Simulation summary

Crystal, Symmetry, Theory, Density of states within about 0.2 eV of the Fermi level [states/eV per atom], Spin polarisation near the Fermi level [%], Largest spin moment on one atom [μB]
GaRuU, No. 189, mBEEF, 1.621, 52.73, 1.917